Formula; Space group; System; Functional; Remark; Result
baddeleyite-type HfO2; -; copper–lanthanum complex (Cu_i–La_Hf), net spin moment: 1 μB for charge +1, 0 μB for charge 0; HSE06; "one vibration describes it poorly; the host also self-traps holes; such values missed their lab check"; full width at half maximum of the emission band at 0 K for hole capture at charge 0 0.46 eV
α-Al2O3; -; gold dopant on an aluminum site (Au_Al), net spin moment: 0 μB for charge +2, 1 μB for charge +1; DD-r²SCAN; such values missed their lab check; "full width at half maximum of the emission band at 0 K for electron capture at charge +2 0.82 eV; full width at half maximum of the emission band at 0 K for hole capture at charge +1 0.72 eV"
4H-SiC; P63mc; Mg on Si's site next to Ti on Si's site, on the quasi-cubic site of Si and the quasi-cubic site of Si, net spin 1 μB at charge -1 and 0 μB at charge -2; r2SCAN; such values missed their lab check; "full width at half maximum of the emission band at 0 K for electron capture at charge -1 0.39 eV; full width at half maximum of the emission band at 0 K for hole capture at charge -2 0.29 eV"